First-principles data

- monoclinic rhodium monoarsenide in No. 14, no spin: r2SCAN+rVV10 ΔH_f -0.5 eV atom⁻¹